First-principles data

Compound, Space group, experiment, Functional, Remark, Result
LiIn2SbTe2, I-4m2, -, r2SCAN, -, formation energy -0.60 eV per atom
IK, P63/mmc, "IK (Fm-3m): cohesive energy = 527 kJ/mol, or 2.73 eV per atom (heats of formation); IK (NaCl type, Fm-3m): density = 3.12 g/cm³", r2SCAN+rVV10, -, density 2.56 g/cm³; energy above competing phases 94 meV/atom; cohesive energy 2.79 eV/atom
(PH4)(HF2), P-421m, -, r2SCAN+D4, -, net magnetic moment 0.00 μB per atom
Er2NiSb2, P4/nmm, -, r2SCAN, 4f levels left out, computed band gap 0.00 eV